We ran DFT-r2SCAN on a thin (110)-oriented layer of YMnAu₄ (about 8 Å thick) and found that its magnetization M is 0.8 μ_B/atom.

We ran DFT-r2SCAN on P(B) in CrB₄ (space group Immm) (1 in 24) and found that its length of lattice vector a is 2.910 Å, its lattice parameter b is 4.753 Å, its lattice parameter c is 5.482 Å, its doped-site bond distance d_avg, averaged over the 4 nearest neighbours is 1.969 Å and its relative change in volume per atom is 3.004 %.

When HfZrCo₂Ni₂In₂ (space group P-4m2) is calculated with DFT (LDA) (remark: doubtful), the V/N is 14 Å3/atom.

When L12 Fe₃Ge is calculated with PET-OMat-S (machine-learned potential), the longitudinal wave speed cL in a polycrystal is 5.300 km s⁻¹, the aggregate shear-wave velocity VS is 2.783 km s⁻¹ and the Debye temperature from elastic constants is 404.9 K.

When V(Mn)⁰ in Sr₂MnAsO₆ (space group I4/m) (40-atom cell, from the pure elements) is calculated with WC (remark: doubtful: it includes the strain energy of another functional's geometry), the defect formation enthalpy ΔHf is 3.4 eV.

We ran DFT-r2SCAN on the (010) surface of Hf3Ti2C5 (space group Immm) (9.0 Å film) and found that its surface energy per unit area is 1.8 J m⁻².

We ran DFT-PBEsol on Sc₄FeTe (space group C2/c) and found that its DOS near EF (about ±0.4 eV) is 0.944 states/eV per atom, its Voigt–Reuss–Hill shear modulus is 22.67 GPa, its aggregate Young's modulus Y (VRH) is 60.15 GPa, its νH is 0.327, its longitudinal wave speed cL in a polycrystal is 4.311 km s⁻¹ and its aggregate shear-wave velocity VS is 2.187 km s⁻¹.

When FePtPdCu (space group I-4m2) is calculated with DFT (LDA), the DOS near EF (about ±0.4 eV) is 0.709 states/eV per atom, the spin polarization near the Fermi level is -52.18 % and the maximum spin magnetic moment on a single atom is 3.072 μB.

When the (11-20) face of SrMgPd₂ (space group R-3m) (4.5 Å film) is calculated with DFT-r2SCAN, the surface energy per unit area is 0.9 J m⁻².

We ran DFT-r2SCAN on Ti(Zr) (7-fold site) in Zr₅Ge₄ (space group P6₃/mcm) (1 in 20) and found that its DOS near EF (about ±0.4 eV) is 0.492 states/eV per atom.

When the (101) surface of ScAgAs2 (space group P4/nmm) (10.7 Å film) is calculated with r2SCAN+SOC (remark: doubtful: it includes the strain energy of another functional's geometry), the surface energy per unit area is 1.1 J m⁻².

We ran PBEsol+DMFT on Zr₃RuO (space group Cmcm) and found that its largest persistent d-electron local moment in the paramagnet is 0.054 μB, its largest instantaneous d-shell magnetic moment is 1.509 μB and its m*/m_band is 1.035.

We ran HSEsol on the (110) face of SnGe₂Se₂Te (space group Cmc2₁) (17.1 Å film) and found that its ionisation energy is 4.7 eV.

When Hf₂BC₃ (space group Imm2) is calculated with DFT-PBEsol (remark: doubtful: the cell and its end members may not have kept one structure), the ΔE_mix vs. P6/mmm HfB₂ and P6/mmm HfC₂ is 14.01 meV atom⁻¹.

When the (0001) surface of FeCo2Ni2 (space group R-3m) (10.1 Å film) is calculated with PET-OMat-S (machine-learned potential), the surface energy per unit area is 2.3 J m⁻².

When V(La)⁰ in La₂NiPtO₆ (space group P2₁/c) (40-atom cell) is calculated with HISS (remark: doubtful), the computed largest gap near EF is 2.262 eV, the computed HOMO-LUMO energy gap ΔEHL is 0.996 eV, the net magnetic moment of the simulation cell (spin only) is 5 μB and the maximum spin magnetic moment on a single atom is 1.726 μB.